With r2SCAN meta-GGA, we obtain for NaBa4CuO4(CO3)2 (I-42m) a ⟨V_Bader⟩(Na) of 7.0 Å^3, a ⟨V_Bader⟩(Ba) of 23.6 Å^3, a ⟨V_Bader⟩(Cu) of 11.4 Å^3, a ⟨V_Bader⟩(C) of 2.9 Å^3 and a ⟨V_Bader⟩(O) of 14.3 Å^3.

With r2SCAN+U, we obtain for K3UBr6 (P21/c) a splitting between the top valence band and the next same-spin band of 0.00 eV and a magnitude of the VBM offset between spin channels of 2.55 eV.